First-principles data

Formula & Symmetry & Case & Method & Density of states within about 0.2 eV of the Fermi energy [states/eV per atom] \\
\hline
intermetallic SrLa$_{2}$ & I4/mmm, #139 & (110) slab, 10.6 Å film & DFT-PBEsol & 1.765 \\
intermetallic CrCuAl & P4/nmm, #129 & - & r2SCAN+rVV10 & 0.348 \\